Simulation summary

the second saddle point on the aqueous HCl pathway breaking the Ge-N bond of GeF₃-NHGe(OH)₃, a cluster model of a surface-oxidised nitride of Ge (3 further explicit waters, etchant at 1 mol/L, its parts already together, associative path; at this point: H transfer) was studied in B3LYP-D4/C-PCM, where its Ge–N distance to the leaving group equals 1.885 Å and its magnitude of the imaginary frequency ν‡ equals 828 cm-1.